When the (110) surface of CuIrRu (No. 129) (7.6 Å thin film) is calculated with MACE-MPA-0 (machine-learned potential), the surface energy σ is 2.4 J/m².
We ran HSE06 on the (100) surface of MnSr₂O₃Cl (No. 129) (5.8 Å thin film) (remark: doubtful: it includes the strain energy of another functional's geometry) and found that its surface energy σ is 0.8 J/m².
When the (10-11) surface of Na2Li2PbSb2 (R-3m) (8.4 Å film) is calculated with PBEsol+D3(BJ) (remark: doubtful: it includes the strain energy of another functional's geometry), the surface energy σ is 0.8 J/m².
We ran vdW-DF-C09 on the (11-20) surface of AuV₄SiC₂ (No. 187) (4.4 Å thin film) (remark: doubtful: it includes the strain energy of another functional's geometry) and found that its surface energy σ is 3.1 J/m².
We ran r2SCAN on the (010) surface of Pu2Pt (Pnma) (8.2 Å film) (remark: doubtful: it includes the strain energy of another functional's geometry) and found that its surface energy σ is 0.9 J/m².
We ran HSE06 on the (110) surface of CsClF (No. 139) (6.0 Å thin film) and found that its surface energy σ is 0.1 J/m².
We ran HISS on the (0001) surface of WNb₃ (No. 166) (5.6 Å thin film) (remark: doubtful: it includes the strain energy of another functional's geometry) and found that its surface energy σ is 3.1 J/m².
We ran MS-PBEl on the (010) surface of ordered Cd₀.₂₅Zn₀.₇₅S₀.₇₅Se₀.₂₅ (No. 8) (9.8 Å thin film) (remark: doubtful: it includes the strain energy of another functional's geometry) and found that its surface energy σ is 0.3 J/m².
We ran MACE-MPA-0 (machine-learned potential) on the (100) surface of NbNi2Al5 (I4/mmm) (9.8 Å film) and found that its surface energy σ is 1.7 J/m².
We ran r2SCAN on the (100) surface of ordered Cs₀.₂Rb₀.₈Br (No. 139) (9.8 Å thin film) and found that its surface energy σ is 0.2 J/m².
We ran HSE06 on the (100) surface of AlZnPd₂Sr (No. 119) (6.3 Å thin film) (remark: doubtful: it includes the strain energy of another functional's geometry) and found that its surface energy σ is 1.0 J/m².
We ran PBEsol on the (11-20) surface of Nb₂TaHfC₄ (No. 160) (7.9 Å thin film) and found that its surface energy σ is 3.6 J/m².
We ran SevenNet-0 (machine-learned potential) on the (100) surface of MnCuCs₂Cl₆ (No. 139) (10.8 Å thin film) and found that its surface energy σ is 0.1 J/m².
We ran PBEsol on the (110) surface of L21 AlCu₂Ti (6.3 Å thin film) and found that its surface energy σ is 2.0 J/m².
When the (11-20) surface of Nb3WC4 (R-3m) (4.7 Å film) is calculated with HSE06 (remark: doubtful: it includes the strain energy of another functional's geometry), the surface energy σ is 3.2 J/m².
When the (10-11) surface of AlGa₈Ni₆ (No. 148) (11.1 Å thin film) is calculated with HISS (remark: doubtful: it includes the strain energy of another functional's geometry), the surface energy σ is 1.9 J/m².